r2SCAN run on Ga1 Mn1 Ni3 (C2/c, No. 15), (001) surface finished: surface formation energy = 1.7 J m⁻²
r2SCAN run on Ni5 Ta1 (Cmmm, No. 65), (001) surface, non-spin-polarized finished: surface formation energy = 2.7 J m⁻²
r2SCAN run on B36 Hf1 Sc17 (R-3m, No. 166), (01-12) surface finished: surface formation energy = 2.5 J m⁻²
r2SCAN run on Ga16 Ge7 S8 Sn1 (I-4, No. 82), (001) surface finished: surface formation energy = 0.8 J m⁻²
r2SCAN run on V2Ru3Si (Cmmm), (010) surface finished: surface formation energy = 2.2 J m⁻²
r2SCAN run on Fe4Co (I4/m), (001) surface finished: surface formation energy = 2.7 J m⁻²
r2SCAN run on Br24 Cs16 Hg7 I8 Pb1 (Cm, No. 8), (100) surface finished: surface formation energy = 0.1 J m⁻²
r2SCAN run on HfNb6Mo2 (C2/m), (110) surface finished: surface formation energy = 2.5 J m⁻²